Simulation summary

rev-vdW-DF2 predicts that an ordered monolayer of the carboxylic acid C12H25NO2 (R-COOH → RCOO* + H*, R = 11-aminoundecyl, H* on a surface anion) on pristine m-WO3(001) (3.69 molecules/nm², 2 per cell) (remark: this kind of calculation missed its lab check; such tilts were far too large; protons moved, so the layer isn't quite the equation's product) has a mean polar angle of the tail axes w.r.t. the surface normal of 48.5 degrees.
rev-vdW-DF2 predicts that an ordered monolayer of the sulfonic acid C6H6O3S (R-SO3H → RSO3* + ½ H2, R = phenyl) on unmodified TiN (100) surface (4.48 molecules/nm², 2 per cell) (remark: this kind of calculation missed its lab check; such tilts were far too large) has a mean polar angle of the tail axes w.r.t. the surface normal of 36 degrees.
rev-vdW-DF2 gives an ordered monolayer of the alkyne C12H5F17 (R-C≡CH → RCC* + ½ H2, R = 1H,1H,2H,2H-perfluorodecyl) on bare Rh(111) (3.22 molecules per nm², 2 per cell) (remark: this kind of calculation missed its lab check; such tilts were far too large) a mean polar angle of the tail axes w.r.t. the surface normal of 33.5 degrees.
rev-vdW-DF2 gives an ordered monolayer of the phosphonic acid C10H6F17O3P (R-PO(OH)2 → RPO3H* + H*, R = 1H,1H,2H,2H-perfluorodecyl, H* on a surface anion) on clean rutile SnO2(110) slab (3.11 molecules/nm², 2 per cell) (remark: this kind of calculation missed its lab check; sensitive to the slab's thickness; such tilts were far too large; a proton has passed between the heads, so the equation gives their average form) a mean polar angle of the tail axes w.r.t. the surface normal of 32 degrees.
rev-vdW-DF2 gives an ordered monolayer of the carboxylic acid C12H25NO2 (R-COOH → RCOO* + ½ H2, R = 11-aminoundecyl) on adsorbate-free Co(0001) surface (5.44 molecules/nm², 2 per cell) (remark: this kind of calculation missed its lab check; such tilts were far too large) a mean polar angle of the tail axes w.r.t. the surface normal of 24 degrees.
rev-vdW-DF2 predicts that an ordered monolayer of the thiol C11H25NS (R-SH → RS* + ½ H2, R = 11-aminoundecyl) on adsorbate-free Al(111) surface (4.15 molecules/nm², 2 per cell) (remark: this kind of calculation missed its lab check; such tilts were far too large) has a mean polar angle of the tail axes w.r.t. the surface normal of 43 degrees.
rev-vdW-DF2 predicts that an ordered monolayer of C6H6O (R-OH → RO* + ½ H2, R = phenyl) on unmodified RuAl (110) surface (3.99 molecules/nm², 2 per cell) (remark: this kind of calculation missed its lab check; r2SCAN+rVV10's magnetism here may be an artefact; such tilts were far too large) has a mean polar angle of the tail axes w.r.t. the surface normal of 48 degrees.
rev-vdW-DF2 predicts that an ordered monolayer of the carboxylic acid C7H6O2 (R-COOH → RCOO* + H*, R = phenyl, H* on a surface anion) on uncoated wurtzite-phase ZnO (10-10) (2.39 molecules/nm², 2 per cell) (remark: this kind of calculation missed its lab check; such tilts were far too large) has a mean polar angle of the tail axes w.r.t. the surface normal of 56 degrees.
rev-vdW-DF2 gives an ordered monolayer of the carboxylic acid C13H10O2 (R-COOH → RCOO* + ½ H2, R = biphenyl-4-yl) on unmodified NiAl (110) surface (3.46 molecules/nm², 2 per cell) (remark: this kind of calculation missed its lab check; such tilts were far too large) a mean polar angle of the tail axes w.r.t. the surface normal of 29 degrees.
rev-vdW-DF2 predicts that an ordered monolayer of the phosphonic acid C6H7O3P (R-PO(OH)2 → RPO3* + H2, R = phenyl) on bare Pt(111) (4.28 molecules per nm², 2 per cell) (remark: this kind of calculation missed its lab check; such tilts were far too large) has a mean polar angle of the tail axes w.r.t. the surface normal of 1 degrees.
rev-vdW-DF2 predicts that an ordered monolayer of the amine C8H19N (R-NH2 → RNH2*, R = octyl) on unmodified GaN (10-10) surface (2.43 molecules/nm², 2 per cell) (remark: this kind of calculation missed its lab check; such tilts were far too large; protons moved, so the layer isn't quite the equation's product) has a mean polar angle of the tail axes w.r.t. the surface normal of 68.5 degrees.
rev-vdW-DF2 predicts that an ordered monolayer of the phosphonic acid C12H27O3P (R-PO(OH)2 → RPO3H* + H*, R = dodecyl, H* on a surface anion) on uncoated beta-Ga2O3(010) (2.91 molecules/nm², 2 per cell) (remark: this kind of calculation missed its lab check; such tilts were far too large; protons moved, so the layer isn't quite the equation's product; includes a rearrangement of the surface) has a mean polar angle of the tail axes w.r.t. the surface normal of 58.5 degrees.